DD-r2SCANH with spin-orbit coupling gives As2 Bi1 S4 (space group P1) a calculated E_g of 1.47 eV.